| Formula | Symmetry | Case | Theory | E$_{form}$ [eV] |
|---|---|---|---|---|
| MoNbS$_2$Se$_2$ | P$\bar{6}$m2 | neutral Mo vacancy, 24-atom simulation cell, with respect to the elemental phases | r2SCAN+D3(BJ) | 5.50 |